DFT results

When the point defect K_Ga in CuAu-ordered Ga₀.₅Al₀.₅As (space group P4̄m2, No. 115) (ordered alloy) is calculated with DFT (r2SCAN) (remark: this charge state isn't settled), the potassium Bader net charge at a total defect charge of +2 is 0.77 e and the potassium Bader net charge at a total defect charge of 0 is 0.74 e.
When K on Be's site in wurtzite BeO (space group P63mc) is calculated with DFT (r2SCAN), the potassium Bader net charge at a total defect charge of -1 is 0.73 e.